Simulation summary

Q: What does HSE06-D3//r²SCAN+rVV10 give for NF3 on the bare surface of amorphous InGaZnO4 (coverage 0.86 per nm², intact) (remark: not checked against measurements; one small patch, and a learned potential made the glass; at best metastable, as a reacted form is lower in r2SCAN+rVV10)?
A: The energy of adsorption, negative when adsorption is favorable is -0.37 eV.

Q: What does HSE06 give for a carbon dopant on a nitrogen site (C_{N}) in sinoite (disilicon dinitride oxide) (charge 0, spin 1/2, about C1 symmetry, nucleus: Si with 1 O at 1.62 Å, 2 N at 1.72 to 1.73 Å and 1 C at 1.81 Å, 1.81 Å from the atom with the most spin) (remark: the isotropic part lacks core polarization)?
A: The A_iso(²⁹Si) is 34.2 MHz and the axial component b of the ²⁹Si hyperfine tensor (A∥ = a + 2b) is -1.24 MHz.

Q: What does HSE06 (relaxed in HSE06) give for interstitial O in amorphous In-Ga-Zn oxide (In:Ga:Zn = 1:3:6) (mean over sites) (remark: a learned potential made the glass; not checked against measurements, and a related check on crystals missed; the RPA puts such levels lower in energy)?
A: The trap depth Ec − Et (0/2-) is 1.20 eV.

Task: estimate the r²SCAN+rVV10 result for Mo(CO)6 adsorbed on a full inhibitor layer of acetylacetone (enol) (bound by Hacac + OH* → C5H7O2* + H2O; 3.6 per nm²), less one molecule per cell, on amorphous Al2O3 with 7.2 OH per nm² (1.11 nm² cell) (remark: not checked against measurements; one patch of a glass that a learned potential made; the slab has a lower form).
Answer: adsorption energy for molecular (undissociated) adsorption, negative if favorable -0.50 eV